First-principles data

Within r2SCAN+rVV10 shifted to the HSE06 gap, C₄H₁₁NO₆P₂ (P-1, No. 2) is found to have a direct absorption edge (α = 1 μm⁻¹) of 7.88 eV, a theoretical E_onset − E_g of 0.32 eV, a direct absorption edge (α = 10 μm⁻¹) of 8.60 eV, an absorption coefficient at 589 nm from direct transitions of 0.00 per μm and an ideal solar conversion efficiency of a 0.5 micron thick PV cell without phonon-assisted absorption of 0.0 %. ordered BaW₀.₅Mo₀.₅O₄ (I-4, No. 82) was studied in r2SCAN shifted to the HSE06 gap, where its direct absorption edge (α = 1 μm⁻¹) equals 5.77 eV, its theoretical E_onset − E_g equals 0.08 eV, its direct absorption edge (α = 10 μm⁻¹) equals 5.89 eV, its absorption coefficient at 589 nm from direct transitions equals 0.00 per μm and its ideal solar conversion efficiency of a 0.5 micron thick PV cell without phonon-assisted absorption equals 0.0 %. huntite-type TbCr₃B₄O₁₂ was studied in r2SCAN+U shifted to the HSE06 gap (remark: 4f levels left out), where its direct absorption edge (α = 1 μm⁻¹) equals 5.02 eV, its theoretical E_onset − E_g equals 0.20 eV, its direct absorption edge (α = 10 μm⁻¹) equals 5.40 eV, its absorption coefficient at 589 nm from direct transitions equals 0.00 per μm and its ideal solar conversion efficiency of a 0.5 micron thick PV cell without phonon-assisted absorption equals 0.0 %. Within r2SCAN shifted to the HSE06 gap, LiP₄N₇ (C2/c, No. 15) is found to have a direct absorption edge (α = 1 μm⁻¹) of 5.80 eV, a theoretical E_onset − E_g of 0.59 eV, a direct absorption edge (α = 10 μm⁻¹) of 6.40 eV, an absorption coefficient at 589 nm from direct transitions of 0.00 per μm and an ideal solar conversion efficiency of a 0.5 micron thick PV cell without phonon-assisted absorption of 0.0 %.